r2SCAN+D3(BJ) gives rhombohedral arsenic trichloride (space group #148) (at 1.5 gigapascals) a lowest optical phonon at the zone centre (negative if imaginary) of 61.72 cm⁻¹. PET-OMat-S (machine-learned potential) predicts that Ni6Ag2Sn4BiSb (space group P1) has a lowest optical phonon at the zone centre (negative if imaginary) of 61.20 cm⁻¹. BEEF-vdW predicts that cubic GaYO3 (space group #221) has a lowest optical phonon at the zone centre (negative if imaginary) of -170.7 cm⁻¹. MACE-MPA-0+D3(BJ) (machine-learned potential) predicts that cubic Sn3As4 (space group #215) (at 3 gigapascals) has a lowest optical phonon at the zone centre (negative if imaginary) of 47.17 cm⁻¹. PET-OMAD-S+D3(BJ) (machine-learned potential) gives orthorhombic C12H14Ru (space group #19) (at 4.5 gigapascals) a lowest optical phonon at the zone centre (negative if imaginary) of 48.18 cm⁻¹. CHGNet 0.3.0 (machine-learned potential) predicts that tetragonal BiFe2O (space group #141) has a lowest optical phonon at the zone centre (negative if imaginary) of -101.2 cm⁻¹. DFT-PBEsol predicts that hexagonal NaKRbP (space group #186) has a lowest optical phonon at the zone centre (negative if imaginary) of 52.81 cm⁻¹, an onset of strong absorption (10 per μm) of 1.684 eV, a reflectance at 589 nm of 38.39 %, a refractive index at 589 nm of 2.822, an extinction coefficient at 589 nm of 1.927 and a refractive index at 193 nm of 0.830. r2SCAN+D3(BJ) predicts that C10H4Br2N4S4 (space group P21/c) (at 3 GPa) has a lowest optical phonon at the zone centre (negative if imaginary) of 41.34 cm⁻¹.